Computed values

At the AM05 level, NaAsSeTe (space group P3m1) (on the lattice of NaSbSeTe) shows a calculated band gap of 0.46 eV.
At the GFN1-xTB (tight binding) level, ordered W0.5Mo0.5SSe (space group Pm) (-1.5% (001) biaxial strain) shows a volume of 17.7 Å³/atom.
At the GGA-PBE level, trigonal Te (space group P3121) shows a bulk modulus of 22 GPa. In the lab, it shows a bulk modulus of 23 GPa (measurement temperature between 1 and 300 K).
According to rSCAN, NaPdCdGa2 (space group P4/nmm) (remark: doubtful) has a density of states within about 0.2 eV of the Fermi level of 0.306 states/eV per atom.
According to WC, ordered Cd0.25Zn0.75S0.75Se0.25 (space group Pm) has a hole mass (harmonic mean over directions) of 0.348 m_e.
According to PBE+D3(BJ), WSSe (space group Cm) (+1.6% biaxial strain in the (100) plane) has a longest distance from S to its first shell of neighbours of 2.431 Å and a strain normal to the (100) plane of -0.567 %.
According to GGA-PBEsol, Bi3Ga2In (space group P3m1) (+0.8% (0001) biaxial strain) has a strain normal to the (0001) plane of -0.615 %.
According to vdW-DF-cx, Al2In4N3P3 (space group Cm) (remark: doubtful: it includes the strain energy of another functional's geometry) has a formation energy of -0.27 eV/atom.
At the RPBE level, an isolated sheet of PbCl2 (+0.5% uniaxial strain along the shortest lattice vector) shows an ionization potential of 7.37 eV.
According to r²SCAN, In3PAs2 (space group Pmm2) (-1% (001) biaxial strain) has a longest distance from P to its first shell of neighbours of 2.572 Å and a strain normal to the (001) plane of 1.082 %.
According to GGA-PBEsol, an isolated sheet of Bi2MgSe4 has a mean distance to the nearest neighbour of 2.764 Å, a height between the outermost atoms of 10.31 Å, a lattice constant a of 4.403 Å and a mean distance from the Bi site to its 4 nearest neighbours of 2.794 Å.
According to GGA-PBE, Cd3Ni2Ru2B2 (space group P4/mmm) has a volume of 13.3 Å³/atom.
According to LDA, AlV2C MAX phase (+1.2% axial strain in the [11-20] direction) has a density of states within about 0.2 eV of the Fermi level of 0.539 states/eV per atom, an energy relative to the unstrained cell of 1.596 meV/atom and a uniaxial stress, positive in tension of 3.832 GPa.
According to GFN1-xTB (tight binding), ordered Hf0.25Zr0.25Ti0.5S2 (space group Cmm2) (-1% (001) biaxial strain) (remark: doubtful: the gap is so narrow that the bands may be inverted) has an electron effective mass of 3.38 m_e.
According to r²SCAN, LaTaO4 (space group P-4m2) (remark: doubtful: it includes the strain energy of another functional's geometry) has a formation energy of -3.20 eV/atom.
At the GGA-PBEsol level, ordered Cd0.5Zn0.5Se0.5Te0.25S0.25 (space group P3m1) shows a lowest optical phonon at the zone centre (negative if imaginary) of 27.46 cm⁻¹.
According to GGA-PBEsol, AlAuBi2Se5 (space group P3m1) (lattice parameters set to Y2AuAlSe5 values) has a calculated band gap of 0.00 eV.
According to GGA-PBEsol, ordered CuIn0.5Ga0.5O2 (space group P-3m1) (applied [1-100]–[0001] shear of +2.25%) has a mean distance to the nearest neighbour of 1.899 Å, a shortest distance from Ga to its first shell of neighbours of 2.046 Å and a longest distance from Ga to its first shell of neighbours of 2.049 Å.
According to PET-OMat-S (machine-learned potential), Cr3ZrN4 (space group Cmmm) (remark: not the ground state) has a shear modulus (Hill average) of 133.3 GPa, a Young's modulus (Hill average) of 329.8 GPa, a Poisson's ratio (Hill average) of 0.237, a longitudinal speed of sound in a polycrystal of 7.766 km/s, a transverse speed of sound in a polycrystal of 4.558 km/s and an elastic Debye temperature of 702.7 K.
At the r2SCAN+rVV10 level, TaRuN (space group P4/nmm) shows a formation energy of -0.74 eV/atom.
At the MACE-MPA-0 (machine-learned potential) level, ordered PbZr0.5Hf0.5O3 (space group Amm2) shows a lowest optical phonon at the zone centre (negative if imaginary) of -60.50 cm⁻¹.
According to PET-MAD-S 1.6 (machine-learned potential), Cd2SeTe (space group P3m1) (-1.5% biaxial strain in the (11-20) plane) has a lowest optical phonon at the zone centre (negative if imaginary) of 29.68 cm⁻¹.
According to rev-vdW-DF2, CdI2-type HfSe2 has a lowest optical phonon at the zone centre (negative if imaginary) of 95.11 cm⁻¹.
At the PET-OMAD-S (machine-learned potential) level, Ca6PSbCl6 (space group P4/mmm) (lattice parameters set to Ca6PAsCl6 values) (remark: without LO-TO splitting) shows a highest zone-center phonon of 335 cm-1.
At the GGA-PBE level, ordered BaZr0.5Ti0.5O3 (space group P4/mmm) (+3% biaxial strain in (001), no Poisson relaxation) (remark: doubtful) shows an electron effective mass of 0.73 m_e.
According to GGA-PBEsol, Ni2PtCo (space group Pmm2) has a density of 13.04 g/cm³, a mean distance to the nearest neighbour of 2.499 Å, a lattice constant a of 2.612 Å, a lattice constant b of 4.123 Å, a lattice constant c of 4.392 Å and a mean distance from the Co site to its 12 nearest neighbours of 2.558 Å.
At the GGA-PBE level, AlFeBi2O6 (space group P4/mmm) shows a volume of 11.2 Å³/atom.
According to GGA-PBEsol, CdSrBaAs2 (space group P3m1) (lattice parameters set to BaSrZnAs2 values) has a mean distance to the nearest neighbour of 2.868 Å and a mean distance from the Cd site to its 3 nearest neighbours of 2.586 Å.
At the GGA-PBEsol level, ordered Zr0.5Ti0.5GeSi (space group C2) (+2% (001) biaxial strain) shows a volume of 16.4 Å³/atom.
According to LDA, W3S5Se (space group Cm) (+3% (001) biaxial strain) has a calculated smallest direct gap of 0.566 eV.
According to HSE03, rutile (TiO2) (+2.4% biaxial strain in (001), no Poisson relaxation) has a calculated band gap of 3.08 eV. Experiment gives unstrained TiO2 (rutile, P42/mnm) a band gap of 3.0 eV (direct).
At the RPBE level, Na4GeCS6 (space group Cm) shows a volume of 26.5 Å³/atom.